Computed values

| crystal | symmetry | method | Bi–neighbour distance averaged over the 7 closest atoms [Å] | Sb–neighbour distance averaged over the 7 closest atoms [Å] |
|---|---|---|---|---|
| Li8Ba2Bi3Sb | Pm | PBEsol | 2.926 | 2.893 |